Simulation summary

Within DFT-r2SCAN, Sn$_{\mathrm{Ca}}^{0}$ in intermetallic CaCuSn [Pnma] (calculated in a cell of 24 atoms) is found to have a mean density of states in a window of roughly ±0.4 eV centred on E$_F$ of 0.415 states/eV per atom.